Ag3Sn2Si3P6 (space group I-43m) by DFT-r2SCAN -> Pugh ratio (K/G) 1.96, longitudinal sound velocity 5.11 km s⁻¹, transverse elastic wave velocity v_t 2.82 km s⁻¹, mean acoustic wave velocity 3.14 km s⁻¹, T_Debye 344 K, theoretical minimum κ_L 0.81 W/(m K)